Simulation summary

Crystal, Space group, System, Theory, Remark, Result
the reaction Mo(NH2)F4* + H* → Mo(NH2)F3* + HF* on Mo/N-terminated β-Mo2N(001), -, -, RPBE//rev-vdW-DF2, this method puts whole depositions too far uphill, reaction energy (each species adsorbed separately) 1.13 eV
beta-gallium sesquioxide, -, "Vac_Ga, charge -1, spin 1, on the Ga site with 4 O at a mean 1.84 Å, about C2h symmetry, nucleus: Ga with 4 O at 1.82 to 1.86 Å, 4.28 Å from the atom with the most spin, mean of 2 alike", hybrid DFT (HSE06), the isotropic part lacks core polarization, principal ⁶⁹Ga hyperfine value (smallest in size) -1.69 MHz; principal ⁶⁹Ga hyperfine value (middle in size) -2.17 MHz; principal ⁶⁹Ga hyperfine value (largest in size) -2.27 MHz
(110)-oriented CoAl with Al(CH3CH(CH2)CH3)2Cp adsorbed on its Al/Co-terminated surface, -, -, detailed balance with unit sticking on optB88-vdW//rev-vdW-DF2, the same calculation in rev-vdW-DF2 missed its lab check on binding energies, log10 of the desorption rate constant in s⁻¹ (200 °C) -9.4; log10 of the desorption rate constant in s⁻¹ (300 °C) -4.1; log10 of the desorption rate constant in s⁻¹ (400 °C) -0.4
fcc Ir(111) / melt-quenched TiN (≈ 15 Å) / fcc Ir(111) trilayer, -, "mean of 3 small samples, listed from the bottom up, close-packed rows parallel, the two leads aligned", r²SCAN + Landauer transport, this method missed its lab check on sharp joins of pure metals; a learned potential made the glass, specific resistance 7.73 fΩ m²
gas-phase reaction WEtCl5 → WCl5 + Et, -, -, a collision-limit estimate on CCSD(T)//PBE0-D3(BJ), not checked against measurements; spin-orbit coupling is treated only roughly, log10 of an upper bound on the high-pressure rate constant in s⁻¹ (200 °C) 9.0; log10 of an upper bound on the high-pressure rate constant in s⁻¹ (300 °C) 10.8; log10 of an upper bound on the high-pressure rate constant in s⁻¹ (400 °C) 12.0
monoclinic HfO2, P21/c, "interstitial B, charge -2, spin 1/2, about C1 symmetry, nucleus: Hf with 7 O at 2.05 to 2.24 Å, 4.72 Å from the atom with the most spin", hybrid DFT (HSE06), "hardly checked against measurements for such a metal; this charge is never the stable one; the orbital term is left out, and may be large; the isotropic part lacks core polarization", isotropic ¹⁷⁷Hf hyperfine coupling a 19.9 MHz; axial ¹⁷⁷Hf hyperfine coupling b (A∥ = a + 2b) 1.34 MHz
Ti(CH3CH(CH3)O)3 on Al-terminated Al3Ti(110), -, -, rev-vdW-DF2, this method missed its lab check, "formation energy (against Ti(s), CH4(g), H2O(g) and H2(g)) 0.61 eV"
bare molybdenum(110), -, "reaction [C5H7O2]* + MoOF4 → F* + [C5H7O2]MoOF3* at a full inhibitor layer of acetylacetone (enol) (bound by Hacac → C5H7O2* + ½ H2; 3.3 per nm²), 1.54 nm² cell", optB88-vdW//r²SCAN+rVV10, "not checked against measurements; from a constrained structure, not a true saddle", transition-state energy (relative to the separated reactants) -0.08 eV
"bare cubic TaN(100), distorted", -, "C atom (in C5H7O; bonded to O and 2 C) of reacted acetylacetone (enol) (split into C5H7O (on Ta) and OH (on Ta)), coverage 0.65 per nm²", RPBE ΔSCF on r²SCAN+rVV10 geometries, "its lab check passed, but had no case like this; the thin slab distorts; the surface is metastable, as it has a lower form; the slab is probably too thin, so it may be 0.4 eV off; other products may be lower", "core-level C 1s binding energy (from the Fermi level, calibrated to one measured line) 285.04 eV"
low-density amorphous structure of InGaZnO4 at 4.75 grams per cubic centimetre, -, "O atom (neighbours Zn at 1.89 Å (which has 3 O), Ga at 1.92 Å (4 O), Ga at 2.13 Å (5 O), In at 2.22 Å (5 O); 1.81 Å from the defect) at an O vacancy (charge +2; the missing O was bonded to 1 In, 1 Ga and 2 Zn; nearest metals Zn at 2.0 Å, Ga at 2.1 Å, Zn at 2.1 Å, In at 2.9 Å and Zn at 3.1 Å)", HSE06 ΔSCF on r²SCAN geometries, "not checked against measurements; a learned potential made the glass; without the cell's charged background, about 0.2 eV higher per unit of positive charge", core-level O 1s binding-energy shift (relative to its element's mean in the defect-free film) 0.86 eV
LaZn4, Cmcm, "r2SCAN structure, axes c < a < b", DFT (PBEsol), -, mean Fermi velocity 4.62 ×10⁵ m/s
the gas-phase dissociation AlMe(NCO)⁻ → AlMe + NCO⁻, -, -, ωB97M-V//ωB97X-D3(BJ), not checked against measurements, dissociation energy at 0 K 1.75 eV
gas-phase abstraction pathway from TiCl4 + CH3 to TiCl3 + CH3Cl, -, -, ωB97M-V//ωB97X-D3(BJ), -, Eckart tunneling factor at the highest transition state (100 °C) 1.4; Eckart tunneling factor at the highest transition state (200 °C) 1.2; Eckart tunneling factor at the highest transition state (300 °C) 1.1; Eckart tunneling factor at the highest transition state (400 °C) 1.1
the aqueous cleavage of the Si-O bond of Si(CH3)2(OH)-OSi(OH)3 (a cluster model of a low-k organosilicate) by HF, -, "3 further explicit waters, etchant at 1 mol/L, associative path", ωB97M-V/C-PCM//B3LYP-D4, this method missed its lab check, "Gibbs energy barrier at 25 °C (largest rise from the reactants or any minimum reached first) 93.1 kJ/mol; log10 of the Eyring rate per bond in s⁻¹ (25 °C, 1 mol/L of etchant) -3.5"
Co_3 cluster on monolayer MoSe2, -, "lowest form found, unreacted with the surface", r²SCAN+rVV10, "this method missed its lab check; rests on an intact structure that is metastable against reacting with the surface; the reference is hcp Co, though this method puts fcc lower", energy per atom relative to the bulk metal 2.46 eV
amorphous SiO2 surface bearing 4.1 OH groups per nm², -, "reaction OH* + OctSH → C8H17S* + H2O (OctSH = 1-octanethiol), 2.90 nm² cell", rev-vdW-DF2//r²SCAN+rVV10, r2SCAN+rVV10 missed its lab check on barriers; one patch of a glass that a learned potential made; the slab has a lower form, activation barrier (from the adsorbed state) 1.66 eV; transition-state energy (relative to the separated reactants) 0.66 eV